Simulation summary

Formula  System  Method  Remark  Log10 of the forward rate constant in s⁻¹ (200 °C)  Log10 of the forward rate constant in s⁻¹ (300 °C)  Log10 of the forward rate constant in s⁻¹ (400 °C)  Log10 of the reaction probability per collision from the gas (300 °C)
the reaction Ir(acac)(CO)2* → Ir(acac)(CO)* + CO* on Ir(111) precovered with 23.0 B per nm²  1.61 nm² cell, acac: acetylacetonate  harmonic transition-state theory on r²SCAN+rVV10//rev-vdW-DF2  the same calculation in rev-vdW-DF2 missed its lab check on clean surfaces' barriers; the layer has a lower arrangement that the search missed; the barrier may be far too high, as the path may not begin at the reactant's lowest pose; the surface itself rearranges; the search may have missed a lower arrangement of the layer; may be too fast, as any rise to the separated fragments isn't counted  6.0  7.5  8.6  0.0